a rearranged form of amorphous Al2O3 with OH, after adsorbing 0.9 HF per nm² (1.11 nm² cell) was studied in r²SCAN+rVV10 (remark: a rebuilt layer, which a real surface needn't reach; one patch of a glass that a learned potential made), where its mean Bader charge (added H bonded to 1 O) equals 0.64 e and its mean H-O bond length (added H bonded to 1 O) equals 0.999 Å. The reaction H* + H* → H2(g) (recombinative desorption) at two neighbouring atoms of a step's edge (C-H and C-H) on H-covered 4H-SiC(0001) surface with steps one bilayer high (lateral cell area of 2.62 nm²) was studied in ωB97M-V//r²SCAN+rVV10 (remark: not checked against measurements), where its reaction energy (to the separated products) equals 4.65 eV. Within r²SCAN molecular dynamics, one impact of a neutral 15 eV Ar atom on clean (110) surface of tungsten (incident along the normal, on a line that passes 0.87 Å from W at the top and 0.84 Å from W 2.1 Å below the top, slab at 0 K) (remark: not checked against measurements; one trajectory, not a mean) is found to have a kinetic energy of the reflected Ar of 9.32 eV, a share of its energy that the reflected Ar keeps of 62.2 %, an exit angle of the reflected Ar (from the normal) of 44 degrees and a scattering angle of the reflected Ar (from its incident direction) of 136 degrees. polar orthorhombic (Pca21) Hf0.5Zr0.5O2 with Ga on 6.25% of the cation sites and compensating vacancies on 1.56% of the O sites ((001) film at 0% biaxial strain, one quasi-random Hf15Zr15Ga2O63 cell) was studied in r²SCAN+rVV10 (remark: not checked against measurements), where its lattice constant a equals 5.243 Å, its lattice constant b equals 5.027 Å and its lattice constant c equals 5.060 Å. A Se atom occupying an O lattice site (SeO) in B4 zinc monoxide (charge +1, spin 1/2, about C1 symmetry, nucleus: O with 4 Zn at 1.93 to 2.02 Å, 3.21 Å from the atom with the most spin) was studied in r²SCAN on HSE06 geometries, where its quadrupole coupling eQVzz/h of ¹⁷O equals -1.02 MHz and its net spin on the atom (in its Voronoi cell) equals 0.079 electrons. a 5-layer stack of WS2 in AbA BcB CbC BcB CbC stacking (sites lettered from the bottom, anions in capitals) was studied in optB86b-vdW (remark: not checked against measurements), where its mean electrostatic potential at layer 2's atoms minus layer 1's (from the bottom) equals -49.8 mV, its mean electrostatic potential at layer 3's atoms minus layer 2's (from the bottom) equals -0.8 mV, its mean electrostatic potential at layer 4's atoms minus layer 3's (from the bottom) equals -0.1 mV and its mean electrostatic potential at layer 5's atoms minus layer 4's (from the bottom) equals -7.2 mV. The migration of a lattice Si atom into a neighboring V_Si site in VSi2 (vanadium disilicide) (space group P6_222, No. 180) (d = 2.65 Å, Δ(x, y, z) = (0.33, -0.35, 0) in fractional coordinates) was studied in LAK + a wind-force scattering model (remark: the same calculation in r2SCAN missed its lab check; the calculated sign isn't robust; its sign is often wrong in transition metals), where its electron-wind coefficient K, the wind's effective charge times the resistivity (negative if pushed along the electron flow) (current along the jump) equals -9 μΩ cm. Within optB88-vdW//rev-vdW-DF2, the reaction CH2N* → CH2* + N* on Si-terminated ZrSi2(021) (axes c < a < b) (remark: the same calculation in rev-vdW-DF2 missed its lab check) is found to have an activation barrier from the adsorbed reactant of 0.79 eV.